Calculated properties

ωB97M-V//r²SCAN+rVV10 predicts that SiH3(NiPr2) adsorbed on hydroxylated α-cristobalite SiO2(101) with 4.9 single Si–OH groups per nm² (non-dissociative adsorption, θ = 0.61 nm⁻²) (remark: the same calculation in r2SCAN+rVV10 missed its lab check) has an adsorption energy (negative if bound) of -0.79 eV.